Computed values

Crystal & System & Theory & Remark & Result \\
\hline
c-silicon & $\mathrm{H_{i}}$–$\mathrm{B_{Si}}$, charge state 0 & r2SCAN meta-GGA & such values missed their lab check; one k-point can split like atoms by about 0.3 eV; the frozen core may make Si's shifts 10 to 20% too large & initial-state Si 2p binding-energy shift from the perfect crystal (mean over 3 atoms 2.3 Å from the defect's centre, the lower in value of 2 sorts there) -0.06 eV; initial-state Si 2p binding-energy shift from the perfect crystal (one atom 2.3 Å from the defect's centre, the higher in value of 2 sorts there) 0.75 eV; initial-state Si 2p binding-energy shift from the perfect crystal (mean over 3 atoms 3.6 Å from the defect's centre) 0.11 eV; initial-state Si 2p binding-energy shift from the perfect crystal (mean over 4 atoms 3.8 Å from the defect's centre) -0.02 eV; initial-state Si 2p binding-energy shift from the perfect crystal (mean over 3 atoms 4.1 Å from the defect's centre) -0.09 eV; initial-state Si 2p binding-energy shift from the perfect crystal (one atom 5.6 Å from the defect's centre) 0.08 eV \\
amorphous In-Ga-Zn oxide (In:Ga:Zn = 4:2:3) & In atom (bonded to 6 O; 2.78 Å from the defect) at interstitial H (charge +1; as a hydroxyl; nearest metals Zn at 2.3 Å, Zn at 2.6 Å, Zn at 2.7 Å, In at 2.8 Å and In at 2.8 Å) & r2SCAN meta-GGA & such values missed their lab check, which had only other elements; a learned potential made the glass & quadrupole coupling C_Q of ¹¹⁵In 158 MHz; field-gradient asymmetry η 0.61 \\
amorphous Al$_{2}$O$_{3}$ slab bearing 7.2 OH per square nanometer of surface & band of the bend of OH bonded to two Al (the 5th highest in wavenumber of 6 such; one mode per cell), lateral cell size 1.1 nm² & GGA-PBEsol & such values missed their lab check in r2SCAN+rVV10; one small patch, and a learned potential made the glass & harmonic wavenumber 850 cm-1 \\
gaseous GeH3Et & name: ethylgermane & ωB97M-V without VV10//ωB97X-D3(BJ) & not checked against measurements & mean static electronic polarizability 8.84 Å³ \\
gas-phase dissociative electron attachment e⁻ + AsHMe2 → AsMe2 + H⁻ & - & ωB97M-V//ωB97X-D3(BJ) & not checked against measurements & thermochemical threshold energy at 0 K 2.27 eV \\
H-doped Ir Σ5 (210)[001] symmetric tilt grain boundary (fcc) & most favorable interstitial site, 1 solute per 0.83 nm² of boundary & r2SCAN meta-GGA & this method missed its lab check & segregation energy from an interstitial site in bulk Ir (negative if bound) -0.90 eV \\
amorphous Ga$_{2}$O$_{3}$ (a-Ga$_{2}$O$_{3}$) & Ga atom (bonded to 4 O; 3.67 Å from the defect) at an O vacancy holding one H (charge +1; as H on metal; the missing O was bonded to 4 Ga; nearest metals Ga at 1.8 Å, Ga at 2.1 Å, Ga at 2.2 Å, Ga at 2.3 Å and Ga at 3.4 Å) & HSE06 on r2SCAN geometries & such values missed their lab check; a learned potential made the glass & quadrupole coupling C_Q of ⁷¹Ga 16.7 MHz \\
surface reaction cyclo[CH$_{2}$CH$_{2}$CH$_{2}$CHCH](ads) → cyclo[CH$_{2}$CH$_{2}$CHCHCH](ads) + H(ads) on PtSi(011) (Si termination, b < a < c setting) & - & r2SCAN+rVV10//rev-vdW-DF2 & not checked against measurements & reaction energy (each species adsorbed separately) -0.21 eV \\